Calculated properties

| compound | symmetry | case | method | remark | result | experiment |
|---|---|---|---|---|---|---|
| cubic Mg$_2$Ge | - | (110) facet, 9.0 Å thick | HISS | - | EA 3.18 eV | - |
| ScRh$_3$B$_4$ | P6$_3$/m | neutral Rh monovacancy, 32-atom supercell | DFT (PBEsol) | - | electronic density of states near the Fermi level (within about 0.4 eV) 0.243 states/eV per atom | - |
| MoSi2-type Ti$_2$Pd | - | Ta-for-Ti substitution, substitution level 1/18 | OFR2 | - | electronic density of states near the Fermi level (within about 0.4 eV) 0.758 states/eV per atom | - |
| MgY$_2$O$_4$ | Imma | - | DFT (LDA) | - | calculated largest spacing between adjacent energy levels near the Fermi level 3.503 eV; calculated E$_{LUMO}$ − E$_{HOMO}$ 3.503 eV | - |
| InSbSnS | R3m | - | PET-MAD-S 1.6 (machine-learned potential) | without LO-TO splitting | highest phonon wavenumber at q = 0 (without LO–TO splitting) 247 1/cm | - |
| GdAlO$_3$ perovskite | - | Sn-for-Al substitution, substitution level 1/8 | MVS | - | total magnetization of the cell 55 Bohr magnetons; maximum local spin moment 6.648 Bohr magnetons | - |
| HfNb$_5$C$_4$ | C2/m | (100) facet, 19.9 Å thick | hybrid DFT (HSE06) | doubtful: it includes the strain energy of another functional's geometry | surface energy σ 2.36 J m⁻² | - |
| Y4Ir3Au | P4/mmm | - | WC | - | electronic density of states near the Fermi level (within about 0.4 eV) 0.487 states/eV per atom | - |
| Hf$_4$GaGeC$_2$ | P$\bar{6}$m2 | Si-for-C substitution, substitution level 1/8 | r2SCAN+SOC | doubtful: it includes the strain energy of another functional's geometry | energy of substitution 3.28 eV | - |
| NbV$_2$Ir$_5$ | Amm2 | - | hybrid DFT (HSE06) | - | electronic density of states near the Fermi level (within about 0.4 eV) 0.511 states/eV per atom; mixing energy relative to V$_3$Ir$_5$ and Nb$_3$Ir$_5$ in the Amm2 structure 3.033 meV/atom | - |
| Cs$_2$ZrSe$_3$ | Cmcm | - | MGGAC | - | calculated largest spacing between adjacent energy levels near the Fermi level 2.089 eV; calculated E$_{LUMO}$ − E$_{HOMO}$ 2.089 eV | - |
| CrZnSF$_5$ | P1 | neutral F monovacancy (site 8 of 10), 32-atom cell, μ$_i$ = μ$_i$(pure element) | DFT (r2SCAN) | doubtful: a label or description may not fit the structure that was computed | defect formation enthalpy ΔH$_f$ 2.59 eV | - |
| Mg$_2$La$_3$In | P4/mmm | (110) facet, 11.0 Å thick | hybrid DFT (HSE06) | - | electronic density of states near the Fermi level (within about 0.2 eV) 0.821 states/eV per atom | - |
| Pt$_4$PdZn$_5$ | P4/mmm | (101) facet, 11.2 Å thick | DFT (PBEsol) | - | surface energy σ 1.96 J m⁻² | - |
| I | P2/c | neutral I self-interstitial, 32-atom supercell | rVV10 | doubtful: the moment doesn't fit the electron count, so bands are partly filled on this k-mesh | calculated largest spacing between adjacent energy levels near the Fermi level 0.447 eV; calculated E$_{LUMO}$ − E$_{HOMO}$ 0.000 eV | undoped I (Cmce): band gap = 1.35 eV (electrical and photoconductivity measurements) |
| Mo3InS3 | P63/m | neutral Mo-on-In antisite, 28-atom cell | DFT (r2SCAN) | - | average outward displacement of the defect's nearest neighbors -0.007 Å; displacement d$_{max}$ of the most displaced host atom 0.785 Å | - |
| Au$_5$Ag$_2$In$_6$Sb$_2$ | P1 | Sn-for-In substitution (site 4 of 6), substitution level 1/12 | DFT (r2SCAN) | - | a 4.533 Å; lattice constant b 6.655 Å; length of lattice vector c 12.41 Å; ⟨d⟩ from the doped site to its 10 NNs 3.136 Å; volume change per atom 0.265 % | - |
| Mo$_3$GaSe$_3$ | P6$_3$/m | Zn-for-Ga substitution, substitution level 1/4 | DFT (r2SCAN) | doubtful | energy of substitution 0.47 eV | - |
| In$_2$PN | Pmc2$_1$ | - | MACE-MPA-0+D3(BJ) (machine-learned potential) | - | average volume per atom 19.9 A^3/atom | - |
| Rb$_2$SrZn$_2$Se$_4$ | C2/m | - | DFT (PBEsol) | - | conduction-band effective mass 0.21 m0 | - |
| TiSn$_3$S$_7$Se | R3m | Cl-for-S substitution (site 3 of 3), substitution level 1/14 | optB86b-vdW | doubtful: it includes the strain energy of another functional's geometry | energy of substitution -0.82 eV | - |
| Au$_5$Ag | Cmmm | (100) facet, 12.4 Å thick | PET-MAD-S 1.6 (machine-learned potential) | - | surface energy σ 1.05 J m⁻² | - |
| TaNbVW$_9$ | Imm2 | - | PET-MAD-S 1.6 (machine-learned potential) | - | VRH shear modulus G 105.0 GPa; Hill-averaged Young's modulus 270.1 GPa; highest phonon frequency at q = 0 for the cell used in the calculation 240.2 1/cm; mixing energy relative to NbV$_2$W$_9$ and Ta$_2$NbW$_9$ in the Immm structure 2.310 meV/atom; VRH Poisson's ratio 0.287; longitudinal wave speed c$_L$ in a polycrystal 4.535 km/s | - |
| Cr$_2$Mn | P$\bar{3}$m1 | (10$\bar{1}$0) facet, 10.2 Å thick | HISS | - | work function Φ 4.13 eV | - |